DFT results

crystal  symmetry  method  cell volume per atom [Å³/atom]
titanium vanadium tin oxide TiVSn$_2$O$_8$  Immm  HSE06  11.0
In2AlAsSb2  P3m1  LDA  29.6